DFT results

[HSEsol] Pt2Cu5Ni [I4/mmm], -2% biaxial strain in the (100) plane: E_strain = 9.428 meV per atom, average in-plane normal stress (+ tensile, − compressive) = -6.511 GPa
[DFT-r2SCAN] ScZrTaO6 [P4_2nm], +2.4% biaxial strain in the (001) plane, other dimensions held (remark: doubtful: two programs disagree under PBEsol): E_strain = 18.64 meV per atom
[PET-OMat-S (machine-learned potential)] ScCo4Zn [F-43m], +4.5% uniaxial strain along [111]: E_strain = 11.51 meV per atom, uniaxial normal stress (compression negative) = 6.275 GPa
[Stillinger-Weber (force field)] Cd2Hg3S3Se2 [Imm2], +1.2% biaxial strain in the (001) plane: E_strain = 2.006 meV per atom, average in-plane normal stress (+ tensile, − compressive) = 1.014 GPa
[DFT-PBEsol] 4H-SiC, -0.5% biaxial strain in the (10-10) plane: E_strain = 1.130 meV per atom, average in-plane normal stress (+ tensile, − compressive) = -2.789 GPa
[BEEF-vdW] PbCdSn2Se4 [P2/m], +0.8% biaxial strain in the (001) plane: E_strain = 0.695 meV per atom, average in-plane normal stress (+ tensile, − compressive) = 0.532 GPa
[r2SCAN+D3(BJ)+SOC] NaLiRaSnSe4 [I-4], +1.2% uniaxial strain along [001]: E_strain = 0.408 meV per atom, uniaxial normal stress (compression negative) = 0.375 GPa
[DFT-PBEsol] InS [Pnnm], -1.2% biaxial strain in the (100) plane (remark: doubtful: it relaxed to a cell whose proportions differ from the given one's by over 8%): E_strain = 1.280 meV per atom, average in-plane normal stress (+ tensile, − compressive) = -0.734 GPa
[DFT-PBEsol] α-GeTe [R3m], +1% uniaxial strain along [1-100], other dimensions held: E_strain = 0.848 meV per atom, uniaxial normal stress (compression negative) = 1.027 GPa
[MACE-MPA-0 (machine-learned potential)] ZnAlAsS [R3m], -2.4% biaxial strain in the (0001) plane: E_strain = 11.54 meV per atom, average in-plane normal stress (+ tensile, − compressive) = -3.608 GPa
[SevenNet-l3i5 (machine-learned potential)] zincblende SiGe, +2.25% uniaxial strain along [110]: E_strain = 3.560 meV per atom, uniaxial normal stress (compression negative) = 2.305 GPa
[DFT-r2SCAN] Na2YBiTe3Se [Pm], -1% biaxial strain in the (010) plane: E_strain = 1.280 meV per atom, average in-plane normal stress (+ tensile, − compressive) = -0.675 GPa
[DFT-PBEsol] TaIrGe [F-43m], +0.8% biaxial strain in the (110) plane: E_strain = 2.148 meV per atom, average in-plane normal stress (+ tensile, − compressive) = 2.681 GPa
[PET-MAD-S 1.6 (machine-learned potential)] MgPbSn2Te4 [P2/m], +4.5% biaxial strain in the (001) plane, other dimensions held: E_strain = 33.64 meV per atom, average in-plane normal stress (+ tensile, − compressive) = 3.456 GPa
[CHGNet 0.3.0 (machine-learned potential)] YGe3 [Cmcm], +2% uniaxial strain along [010]: E_strain = 0.873 meV per atom, uniaxial normal stress (compression negative) = 0.674 GPa
[DFT-r2SCAN] In2Ga2As3Sb [P3m1], +1.6% uniaxial strain along [1-100], other dimensions held: E_strain = 1.943 meV per atom, uniaxial normal stress (compression negative) = 1.468 GPa